DFT results

intermetallic HgAl4 (space group No. 147) by DFT (r2SCAN) => D_calc 5.76 g cm⁻³, E_coh per atom 2.92 eV per atom, density of states at the Fermi energy 0.385 per eV per atom